First-principles data

## KScC2O6 (space group R-3)
hybrid DFT (HSE06) results
remark: doubtful: it includes the strain energy of another functional's geometry
energy of formation: -2.24 eV per atom

## W5Ag3 (space group C2/m)
LAK results
remark: doubtful: it includes the strain energy of another functional's geometry
energy of formation: 0.83 eV per atom

## Hf3Zr3FeBi2 (space group P-62m)
DFT (r2SCAN) results
energy of formation: -0.31 eV per atom

## AuSO4 (space group I-4)
AM05 results
energy of formation: -0.64 eV per atom

## Ca2ScBiO6 (space group R-3)
DFT (r2SCAN) results
energy of formation: -2.68 eV per atom

## TaO2 (space group P2_1/c)
rSCAN results
remark: doubtful: it includes the strain energy of another functional's geometry
energy of formation: -2.90 eV per atom

## V6PtAl (space group Pm-3)
BLYP results
remark: doubtful: it includes the strain energy of another functional's geometry
energy of formation: -0.29 eV per atom

## ordered ZrTe0.5Se0.5 (space group P-1)
DFT (PBEsol) results
energy of formation: -1.15 eV per atom

## CsVS2O8 (space group C2/m)
DFT (PBEsol) results
energy of formation: -1.84 eV per atom

## Ni2BrCl3 (space group P-1), P-1 order with 50% unlike pairs
rVV10 results
remark: doubtful: it relaxed to a cell whose proportions differ from the given one's by over 8%
energy of formation: -0.63 eV per atom

## La3Al15Si5O37 (space group Cc)
DFT (PBEsol) results
remark: doubtful: the cell isn't fully relaxed
energy of formation: -2.98 eV per atom

## Pb2As2S3Po2 (space group P-3m1)
DFT (LDA) results
energy of formation: -0.29 eV per atom